Ba2InSn7 intermetallic (P-4m2) by DFT (r2SCAN) => average Bader charge of Ba 1.31 e, average Bader charge of In -0.17 e, average Bader charge of Sn -0.35 e